{"compound": "amorphous InGaZnO4", "system": "Zn atom (bonded to 3 O; to 5 O without the defect; 1.78 Å from the defect) at an O vacancy (charge 0; the missing O was bonded to 1 Ga and 2 Zn; nearest metals Zn at 1.6 Å, Ga at 1.7 Å, Zn at 1.8 Å, Zn at 2.7 Å and Zn at 3.3 Å)", "method": "LAK on r2SCAN geometries", "remark": "such values missed their lab check; a learned potential made the glass", "zinc-67 quadrupolar coupling C_Q [MHz]": -22.6}
{"compound": "amorphous 1:3:2 indium-gallium-zinc oxide", "system": "Zn atom (bonded to 5 O; to 3 O without the defect; 2.40 Å from the defect) at an O vacancy (charge +2; the missing O was bonded to 1 In, 1 Ga and 1 Zn; nearest metals Zn at 2.4 Å, In at 2.5 Å, Ga at 2.8 Å, Zn at 3.1 Å and Zn at 3.3 Å)", "method": "r2SCAN meta-GGA", "remark": "such values missed their lab check; a learned potential made the glass", "zinc-67 quadrupolar coupling C_Q [MHz]": 21.6, "electric-field-gradient (EFG) asymmetry η": 0.32}
{"compound": "amorphous 1:1:4 indium-gallium-zinc oxide", "system": "Zn atom (bonded to 5 O; 3.93 Å from the defect) at interstitial H (charge +1; as a hydroxyl; nearest metals Zn at 2.3 Å, Zn at 2.4 Å, Zn at 2.4 Å, In at 2.5 Å and Zn at 2.6 Å)", "method": "LAK on r2SCAN geometries", "remark": "such values missed their lab check; a learned potential made the glass; includes a lasting rearrangement of the glass", "zinc-67 quadrupolar coupling C_Q [MHz]": 19.6}
{"compound": "amorphous 1:3:6 indium-gallium-zinc oxide", "system": "Zn atom (bonded to 4 O; 3.38 Å from the defect) at interstitial H (charge -1; as a hydroxyl; nearest metals Zn at 2.5 Å, Zn at 2.6 Å, Zn at 2.7 Å, Ga at 2.8 Å and Ga at 2.8 Å)", "method": "HSE06 on r2SCAN geometries", "remark": "such values missed their lab check; a learned potential made the glass; metals trap two of the electrons, and in HSE06 such forms are almost never as stable as charge +1", "zinc-67 quadrupolar coupling C_Q [MHz]": -27.1}
{"compound": "amorphous In-Zn oxide (In:Zn = 1:3)", "system": "Zn atom (bonded to 4 O; 3.35 Å from the defect) (the higher in coupling of 2 such) at an O vacancy (charge +2; the missing O was bonded to 1 In and 3 Zn; nearest metals Zn at 1.7 Å, In at 2.0 Å, Zn at 2.6 Å, Zn at 3.1 Å and Zn at 3.2 Å)", "method": "HSE06 on r2SCAN geometries", "remark": "such values missed their lab check; a learned potential made the glass", "zinc-67 quadrupolar coupling C_Q [MHz]": 17.3}
{"compound": "amorphous 3:1:2 indium-gallium-zinc oxide", "system": "Zn atom (bonded to 4 O; 2.90 Å from the defect) at interstitial H (charge -1; as a hydroxyl; nearest metals Zn at 2.3 Å, Zn at 2.5 Å, In at 2.8 Å, In at 2.8 Å and Zn at 2.9 Å)", "method": "LAK on r2SCAN geometries", "remark": "such values missed their lab check; a learned potential made the glass; it may ionize in a larger cell; metals trap two of the electrons, and in HSE06 such forms are almost never as stable as charge +1", "zinc-67 quadrupolar coupling C_Q [MHz]": -14.7}
{"compound": "amorphous 4:2:3 indium-gallium-zinc oxide", "system": "Zn atom (bonded to 5 O; 3.65 Å from the defect) at interstitial H (charge -1; as H on metal; nearest metals In at 1.8 Å, Zn at 1.8 Å, Ga at 2.8 Å, In at 2.9 Å and Zn at 3.0 Å)", "method": "r2SCAN meta-GGA", "remark": "such values missed their lab check; a learned potential made the glass; usually not the lowest form at this charge", "zinc-67 quadrupolar coupling C_Q [MHz]": -23.8, "electric-field-gradient (EFG) asymmetry η": 0.79}
{"compound": "amorphous In-Ga-Zn oxide (In:Ga:Zn = 1:1:2)", "system": "Zn atom (bonded to 4 O at 1.91 to 2.08 Å), defect-free, quenched sample 4", "method": "r2SCAN with semicore states", "remark": "such values missed their lab check; a learned potential made the glass; the sign means little, as η is near 1", "zinc-67 quadrupolar coupling C_Q [MHz]": -26.1}